DFT results

monoclinic zirconium oxide in P2$_1$/c, #14, Y$_\text{Zr}$-Al$_\text{Zr}$ complex, charge -1, spin 1/2, about C1 symmetry, nucleus: Zr with 7 O at 2.08 to 2.22 Å, 3.2 Å from the atom with the most spin / PBEsol on HSE06 geometries (remark: this charge is never the stable one) / e²qQ/h (⁹¹Zr): -22.1 MHz / Voronoi spin population of the atom: -0.004 electrons
HfZrO$_4$ (hafnium zirconate) in Pc, #7, Ta$_\text{Hf}$-Al$_\text{Zr}$ complex, polar orthorhombic phase, Hf and Zr in alternate (001) planes, charge -1, spin 1/2, about C1 symmetry, nucleus: Zr with 7 O at 2.05 to 2.31 Å, 3.43 Å from the atom with the most spin / r2SCAN on HSE06 geometries (remark: not checked against measurements) / e²qQ/h (⁹¹Zr): 19.4 MHz
baddeleyite-type hafnium dioxide, Zr$_\text{Hf}$-F$_\text{O}$ complex, charge 0, spin 1/2, on the O site with 3 Hf at a mean 2.08 Å, about C1 symmetry, nucleus: Zr with 6 O at 2.13 to 2.27 Å and 1 F at 2.22 Å, part of the defect and with the most spin / hybrid DFT (HSE06) (remark: not checked against measurements; the sign means little, as η is near 1) / e²qQ/h (⁹¹Zr): -35.3 MHz / EFG asymmetry parameter η: 0.94
tetragonal ZrSiO$_4$ (zirconium(IV) silicate) in I4$_1$/amd, #141, V$_\text{O}$-P$_\text{Si}$ complex, charge 0, spin 1/2, about Cs symmetry, nucleus: Zr with 7 O at 2.15 to 2.29 Å, with the most spin / r2SCAN on HSE06 geometries (remark: not checked against measurements) / e²qQ/h (⁹¹Zr): 14.5 MHz
alpha-aluminium oxide, Zr$_\text{Al}$-Zr$_\text{Al}$ complex, charge -1, spin 1/2, about Ci symmetry, nucleus: Zr with 6 O at 2.07 to 2.23 Å, part of the defect and with the most spin, mean of 2 alike / r2SCAN on HSE06 geometries (remark: not checked against measurements; the sign means little, as η is near 1) / e²qQ/h (⁹¹Zr): 27.3 MHz
monoclinic gallia, Zr$_\text{Ga}$-Li$_\text{Ga}$ complex, charge 0, spin 1/2, on the Ga site with 4 O at a mean 1.84 Å and the Ga site with 6 O at a mean 2.00 Å, about C1 symmetry, nucleus: Zr with 6 O at 1.92 to 2.29 Å, part of the defect, 4.48 Å from the atom with the most spin / PBEsol on HSE06 geometries / e²qQ/h (⁹¹Zr): -51.6 MHz / Voronoi spin population of the atom: 0.000 electrons